monoclinic AlNb5 in C2/m
functional: mBEEF
N(E) within ~0.4 eV of E_F: 0.921 states/eV per atom

tetragonal SnCuAg2Te4 in I-42m, neutral antisite tin on the copper sublattice (Sn_Cu), 32-atom cell
functional: DFT (LDA)
N(E) within ~0.4 eV of E_F: 0.331 states/eV per atom

tetragonal AgAu4Ni in P4/mmm, neutral interstitial helium (He_i), 24-atom cell
functional: r²SCAN+rVV10
N(E) within ~0.4 eV of E_F: 0.555 states/eV per atom

tetragonal InRu3Nb2 in P4/mmm, neutral antisite niobium on the indium sublattice (Nb_In), 24-atom cell
functional: BEEF-vdW
N(E) within ~0.4 eV of E_F: 1.066 states/eV per atom